At the DD-r2SCAN level, a vacancy of Zr in ZrSiO4 in I41/amd (net spin 1 μB at charge +1 and 0 μB at charge 0) shows a (+1/0) donor level above the valence band of 1.86 eV and a donor ionization energy (+1/0) of 5.82 eV. According to HSE06, silicon on the gallium site adjacent to tellurium on the phosphorus site in zinc-blende GaP in F4̄3m, no. 216 (charge +1, spin 1/2, about C3v symmetry, nucleus: Ga with 4 P at 2.35 to 2.37 Å, 3.35 Å from the atom with the most spin, mean of 3 alike) (remark: this charge is never the stable one; the isotropic part lacks core polarization) has a ⁶⁹Ga A-tensor eigenvalue of least magnitude of 68.9 MHz, an intermediate-magnitude principal value of the ⁶⁹Ga hyperfine tensor of 69.7 MHz and a largest-magnitude principal value of the ⁶⁹Ga hyperfine tensor of 72.0 MHz. At the r2SCAN+rVV10 level, monoclinic ZrO₂ (P21/c) alloyed with Sn at 6.25% of the metal sites (epitaxially strained to the (111) plane of the polar phase at +2% biaxial strain, in its own lowest-energy orientation, single Zr₃₀Sn₂O₆₄ SQS) (remark: not checked against measurements) shows a mean static k value at fixed strain of 20.9, a clamped out-of-plane static dielectric constant, long axis tilted ~55° and 2-fold axis ~55° from the film normal, the normal lying within the obtuse angle of 21.5, an average ion-clamped dielectric constant ε_∞ of 5.01, a minimum principal static dielectric constant (clamped, constant strain) of 17.9, an intermediate principal static dielectric constant at constant strain of 21.8 and a largest principal static relative permittivity ε^S of 22.9. According to PBEsol on HSE06 geometries, scandium on the zirconium site adjacent to a vacancy on the oxygen sublattice in baddeleyite (ZrO₂) (charge +2, spin 1/2, on the O site with 3 Zr at a mean 2.09 Å, about C1 symmetry, nucleus: Sc with 6 O at 2.04 to 2.17 Å, part of the defect, 2.17 Å from the atom with the most spin) (remark: transition-metal guests' couplings missed their lab check) has a ⁴⁵Sc isotropic hfc constant of -9.88 MHz and an anisotropic hyperfine constant b of ⁴⁵Sc (A∥ = a + 2b) of 1.21 MHz. According to harmonic transition-state theory on optB88-vdW//rev-vdW-DF2, the loss of one H atom from adsorbed HCOOH to the Ir(111) surface, leaving HCOO* and H*, at a CO precoverage of 7.8 per nm² (1.03 nm² of surface per periodic cell) (remark: the same calculation in rev-vdW-DF2 missed its lab check on clean surfaces' barriers; the layer rearranges into a higher form than its reference, and a lower one may exist; any barrier to entering the layer is left out) has a log10(s_r) at 300 °C, with s_r the reactive sticking coefficient without blocking by the layer of -2.5. According to CCSD(T)//ωB97X-D3(BJ), the gas-phase dissociation AlBr3(py) → AlBr3 + pyridine (py: pyridine) (remark: not checked against measurements) has a bond cleavage energy at 0 K of 1.75 eV. At the PBE0-D3(BJ)/SMD//B3LYP-D4 level, aqueous Si–N bond breaking in Si(NH₂)(OH)₂–NHSiH₃ (model cluster for silicon nitride) by the HO₂⁻ ion without breaking its O–O bond (extra explicit waters: 3, etchant: 1 M, mechanism: associative) (remark: this method missed its lab check; a deeper minimum may come first, from which it would be higher; ωB97M-V's Si-N barriers are far below those from measured etch rates) shows an activation free energy at 25 °C (largest rise from the reactants or any earlier minimum) of 41.3 kJ/mol and a log10 of the per-bond transition state theory rate in s⁻¹ at 25 °C in 1 M etchant of 5.6. According to r²SCAN, an O atom (bonded to 1 In, 1 Ga and 1 Zn; 3.07 Å from the defect) at an O vacancy (charge +2; the missing O was bonded to 1 In, 2 Ga and 1 Zn; nearest metals In at 1.9 Å, Ga at 2.2 Å, Zn at 2.2 Å, Ga at 2.3 Å and Zn at 2.9 Å) in amorphous oxide with a metal composition of In:Ga:Zn = 2:1:1 (remark: such values missed their lab check; a learned potential made the glass) has a NQCC C_Q for ¹⁷O of -2.90 MHz and a η_Q of 0.51. According to r²SCAN, an N dangling bond (backed by two Si and one Ga) with added F near the interface of Si3N4 on the polar faces of GaN (1.1 Å into the amorphous Si3N4 from interface 1, the Ga face, (0001), of GaN against Si3N4) (remark: one site in one model; a lower structure may be missing; the passivant doesn't stay bonded at the defect; the defect moves or rebonds away from this site; the same calculation in HSE06 missed its lab check) has a thermodynamic charge transition level ε(-1/-2) referenced to the GaN valence band maximum of 1.18 eV. At the HSE06 on r2SCAN geometries level, a Zn atom (bonded to 4 O at 1.95 to 1.96 Å) in amorphous oxide with a metal composition of In:Ga:Zn = 1:1:4 (pristine structure from quench run 5) (remark: such values missed their lab check; a learned potential made the glass) shows a ⁶⁷Zn C_Q of -13.0 MHz. According to HSE06-D3(BJ)//r2SCAN+rVV10, the reaction N-SiH2Me* + NH3 → N-SiHMe(NH2)* + H2 (co-reactant's ligand exchange; following N-H* + SiH3Me → N-SiH2Me* + H2; the grafted Si is bonded to one NH of the surface) on β-Si₃N₄(0001) with respective NH₂ and NH surface densities of 6.0 and 6.0 nm⁻² (calculated in a cell of 1.50 square nanometers) has a computed thin-slab band gap including surface states before the reaction of 4.27 eV, a slab HOMO energy vs. vacuum before reaction of -5.05 eV, a slab LUMO energy relative to vacuum before the reaction step of -0.78 eV, a computed energy gap of the thin slab including surface states at the reaction's saddle point of 4.30 eV, a computed thin-slab band gap including surface states after the reaction and removal of any gaseous product of 4.30 eV and an energy of the slab's highest occupied state with respect to vacuum after reaction and desorption of any gaseous byproduct of -5.11 eV. According to binary-encounter-Bethe (BEB) theory on Hartree-Fock orbitals with an ωB97M-V threshold, gaseous B(CF3)3 (name: tris(trifluoromethyl)borane) (remark: this method missed its lab check; its ionization threshold is unsure) has a peak electron-impact total ionization cross section (TICS) of 13.4 Å².